Calculated properties

Within r²SCAN, PdAgSn (space group P4/nmm) is found to have an absorption of a small sphere in water (400 to 700 nm) of 21 μm²/μm³ and an absorption of a small sphere in water (700 to 1350 nm) of 4.0 μm²/μm³.
rhombohedral ordered Sr0.5Ca0.5MgAg2 (space group R-3m, No. 166) was studied in r²SCAN, where its mean Bader basin volume (Sr) equals 22.1 Å³, its mean Bader basin volume (Ca) equals 15.6 Å³, its mean Bader basin volume (Mg) equals 9.4 Å³ and its mean Bader basin volume (Ag) equals 35.3 Å³.
Within r²SCAN, monoclinic ordered Ba2.5Sr0.5Pt2 (space group C2/m, No. 12) is found to have a magnetisation of 0.018 T and a spin polarisation at Fermi level of -21 %.
Within r2SCAN shifted to the HSE06 gap, hexagonal Al3BC3 (space group P63cm, No. 185) is found to have a refractive index at long wavelengths of 2.44, an electronic permittivity of 5.97, a refractive index at 589 nm of 2.55, a birefringence at long wavelengths of 0.475, a birefringence at 589 nm of 0.564 and a Abbe number of 18.
monoclinic Rb3USn2S6 (space group C2/m, No. 12) was studied in r2SCAN+rVV10, where its volume equals 28.1 Å³ per atom.
Within r2SCAN+rVV10 shifted to the HSE06 gap, monoclinic C19H11NO2 (space group Pc, No. 7) is found to have a computed onset above band gap of 0.00 eV, an onset of direct absorption at 10 per μm of 2.16 eV, a direct absorption at 589 nm of 0.00 per μm and an efficiency of an ideal solar cell 0.5 μm thick by direct absorption of 19.8 %.
Within r²SCAN, tetragonal CaAg8Ga4 (space group I4/mmm, No. 139) is found to have a resistivity times mean free path along worst axis of 20.1 ×10⁻¹⁶ Ω m².
Within r²SCAN, triclinic RhNb3S6 (space group P-1, No. 2) is found to have a volume of 17.9 Å³ per atom.
Within r²SCAN, orthorhombic SrYPd2In4 (space group Amm2, No. 38) is found to have a mean Bader charge (Sr) of 1.33 e, a mean Bader charge (Y) of 1.66 e, a mean Bader charge (Pd) of -1.17 e and a mean Bader charge (In) of -0.17 e.
Within r2SCAN+U, cubic SrCaFeSnO6 (space group F-43m, No. 216) is found to have an interband ε2 (0.5 eV) of 24, an interband ε2 (0.75 eV) of 7.8, an interband ε2 (1 eV) of 3.6, an interband ε2 (1.25 eV) of 5.3, an interband ε2 (1.5 eV) of 3.4 and an interband ε2 (2 eV) of 1.4.
Within r²SCAN, tetragonal SrZn2Ga2 (space group I4/mmm, No. 139) is found to have a nearest neighbours (Zn–Zn) of 2.53 Å, a nearest neighbours (Zn–Ga) of 2.61 Å and a nearest neighbours (Sr–Zn) of 3.28 Å.
Within r²SCAN, BaAu2Ge2 (space group I4/mmm) is found to have a mean Bader charge (Ba) of 1.31 e, a mean Bader charge (Au) of -0.64 e and a mean Bader charge (Ge) of -0.02 e.